Calculated properties

Pt6Sb (P63/m) by r²SCAN => density 19.10 g/cm³, energy above competing phases 87 meV/atom, cohesive energy 5.30 eV/atom, states at Fermi level 0.90 per eV per atom
tetragonal MgNPTh (#129) by r²SCAN => density 6.47 g/cm³, cohesive energy 5.44 eV/atom
rhombohedral Co12Cu2Fe15Ga3 (#166) by r²SCAN => density 8.30 g/cm³, energy above competing phases 84 meV/atom, cohesive energy 4.59 eV/atom, states at Fermi level 0.54 per eV per atom
Ba2Th2SbAs3 (R-3m) by r2SCAN+rVV10 => density 6.79 g/cm³, energy above competing phases 37 meV/atom, cohesive energy 5.11 eV/atom
rhombohedral Al3Li3Mn2O8 (#166) by r2SCAN+U => density 3.90 g/cm³, energy above competing phases 91 meV/atom
tetragonal Cu2Se4SiTl (#121) by r2SCAN+rVV10 => density 6.15 g/cm³, energy above competing phases 67 meV/atom, cohesive energy 3.62 eV/atom, states at Fermi level 0.31 per eV per atom
trigonal AuFr2 (#164) by r2SCAN+rVV10 => density 5.58 g/cm³, energy above competing phases 65 meV/atom, states at Fermi level 0.91 per eV per atom
cubic Se31Sr32 (#221) by r²SCAN => density 4.42 g/cm³, cohesive energy 4.49 eV/atom
trigonal GaO6TaZr (#150) by r²SCAN => density 7.20 g/cm³, energy above competing phases 42 meV/atom, cohesive energy 6.72 eV/atom
monoclinic O3Rb2Ti (#15) by r²SCAN => density 3.52 g/cm³, energy above competing phases 58 meV/atom, cohesive energy 5.01 eV/atom
monoclinic Mo2O8Zr (#15) by r²SCAN => density 4.75 g/cm³, energy above competing phases 22 meV/atom, cohesive energy 6.12 eV/atom; vs lab value: density = 4.771 g/cm³ (monoclinic, powder, X-ray density, X-ray diffraction)
rhombohedral Li2Se2Sn2Te (#166) by r2SCAN+rVV10 => density 5.11 g/cm³, energy above competing phases 59 meV/atom, cohesive energy 3.33 eV/atom
monoclinic Si2W (#15) by r²SCAN => density 9.92 g/cm³, cohesive energy 6.03 eV/atom, states at Fermi level 0.054 per eV per atom; vs lab value: Si2W (C11b, I4/mmm): density = 9870 kg/m³
tetragonal AlRh3 (#139) by r²SCAN => density 10.20 g/cm³, energy above competing phases 67 meV/atom, cohesive energy 5.49 eV/atom, states at Fermi level 0.66 per eV per atom; vs lab value: AlRh3 (phase not stated): density = 10.089 g/cm³ (X-ray)
orthorhombic Ba4CdInPt4Zn2 (#16) by r²SCAN => density 8.81 g/cm³, energy above competing phases 71 meV/atom, cohesive energy 3.79 eV/atom, states at Fermi level 0.43 per eV per atom
monoclinic BaOSc2 (#6) by r²SCAN => density 3.58 g/cm³, energy above competing phases 73 meV/atom, cohesive energy 4.77 eV/atom, states at Fermi level 0.55 per eV per atom
Ac2MgGeO6 (R-3) by SCAN => density 8.81 g/cm³
orthorhombic B4IrNb5 (#59) by r²SCAN => density 9.40 g/cm³, energy above competing phases 71 meV/atom, cohesive energy 7.13 eV/atom, states at Fermi level 0.48 per eV per atom
CaGe (Cmcm) by r²SCAN => density 3.81 g/cm³, energy above competing phases -48 meV/atom, cohesive energy 3.74 eV/atom, states at Fermi level 0.34 per eV per atom
Nb2Sb3S4 (Pm) by r2SCAN+D4 => density 5.42 g/cm³, energy above competing phases 25 meV/atom, states at Fermi level 0.35 per eV per atom
orthorhombic B6FeV (#31) by r²SCAN => density 4.83 g/cm³, energy above competing phases 26 meV/atom, cohesive energy 6.14 eV/atom, states at Fermi level 0.26 per eV per atom
rhombohedral Ba6O18Te2Ti3 (#166) by r²SCAN => density 6.38 g/cm³, cohesive energy 5.62 eV/atom
tetragonal Al5Au16Be10Cu4Ir10 (#87) by r²SCAN => density 15.05 g/cm³, energy above competing phases 17 meV/atom, cohesive energy 4.82 eV/atom, states at Fermi level 0.19 per eV per atom
rhombohedral CHfMg2N4Ti2 (#160) by r²SCAN => density 6.24 g/cm³, cohesive energy 6.03 eV/atom, states at Fermi level 0.055 per eV per atom
monoclinic CuLuSe2 (#10) by r²SCAN => density 7.39 g/cm³, energy above competing phases 14 meV/atom, cohesive energy 4.67 eV/atom; vs lab value: CuLuSe2 (trigonal, P-3): density = 7.35 g/cm³ (X-ray)
chalcopyrite LiInTe2 (I-42d) by r2SCAN+rVV10 => density 4.79 g/cm³, energy above competing phases -31 meV/atom, cohesive energy 3.07 eV/atom; vs lab value: density = 4.87 g/cm³ (tetragonal)
hexagonal GeSi7 (#186) by r2SCAN+rVV10 => density 2.75 g/cm³, energy above competing phases 16 meV/atom, cohesive energy 4.71 eV/atom
triclinic AgCu3In4Te8 (#1) by r2SCAN+rVV10 => density 6.02 g/cm³, energy above competing phases 2 meV/atom, cohesive energy 3.21 eV/atom
tetragonal BiSbY2 (#123) by r²SCAN => density 6.87 g/cm³, energy above competing phases 4 meV/atom, cohesive energy 4.53 eV/atom, states at Fermi level 0.11 per eV per atom
monoclinic BeO5SiTh (#14) by r²SCAN => density 6.22 g/cm³, energy above competing phases 33 meV/atom, cohesive energy 7.01 eV/atom
orthorhombic BiLa3O3 (#58), no spin by r²SCAN => density 7.10 g/cm³, cohesive energy 6.25 eV/atom
monoclinic Li2Ni23O24 (#10) by r²SCAN => density 6.62 g/cm³, energy above competing phases 34 meV/atom, cohesive energy 4.83 eV/atom